Calculated properties

δ-ZnCl2(100), reaction Zn* + THF(g) → Zn(THF)* at a top Zn atom (originally bonded to 4 Cl), 1.82 nm² cell by rev-vdW-DF2//r²SCAN+rVV10 (remark: not checked against measurements) => reaction energy of ligand uptake -0.59 eV
LaCl3(10-10), reaction La(OiPr)* + Cl* + iPrOH(g) → La(OiPr)2* + HCl(g) at a top La atom (originally bonded to 8 Cl), surface unit cell of 1.96 nm² by RPBE//r²SCAN+rVV10 (remark: not checked against measurements) => reaction energy of ligand uptake 1.32 eV
HfF4(100), reaction Hf(OCH3)* + F* + Si(CH3)3(OCH3)(g) → Hf(OCH3)2* + SiF(CH3)3(g) at a top Hf atom (originally bonded to 6 F), 1.52 nm² cell by r²SCAN+rVV10 (remark: not checked against measurements; a state may be metastable) => reaction energy of ligand uptake -0.31 eV
5-fold site of α-AlF3(01-12), reaction Al(Me2amd)* + F* + H(Me2amd)(g) → Al(Me2amd)2* + HF(g) (Me2amd = N,N'-dimethylacetamidinate) at a top Al atom (originally bonded to 5 F), surface unit cell of 1.92 nm² by HSE06-D3(BJ)//r²SCAN+rVV10 (remark: not checked against measurements; a state may be metastable) => reaction energy of ligand uptake 1.90 eV